Relaxed structures from a DFT study of the gas-phase oxidative addition Rh(Me-amd)(CO) + GeH4 → RhH(Me-amd)(GeH3)(CO); Me-amd: N,N'-dimethylacetamidinate

They can include metastable forms and fragments. Learned potentials proposed many of the starting structures.

A free molecule (5 C, 1 Ge, 13 H, 2 N, 1 O and 1 Rh atoms, singlet), relaxed in ωB97X-D3(BJ):
23
pbc="F F F"
Rh -0.012 1.288 -0.313
C -1.462 0.047 2.4
H -2.492 -0.187 2.073
H -1.179 -0.675 3.186
H -1.479 1.043 2.865
N -0.506 0.058 1.314
C -0.27 -1.004 0.551
C -0.868 -2.369 0.748
H -0.103 -3.145 0.602
H -1.658 -2.539 -0.001
H -1.306 -2.483 1.747
N 0.533 -0.697 -0.469
C 0.727 -1.596 -1.586
H 1.182 -2.549 -1.265
H -0.212 -1.829 -2.123
H 1.415 -1.128 -2.303
C -0.602 3.006 0.081
O -0.953 4.07 0.305
Ge 1.942 2.124 -1.371
H 2.494 1.174 -2.452
H 1.867 3.542 -1.97
H 2.939 2.154 -0.192
H 0.005 1.696 -1.827
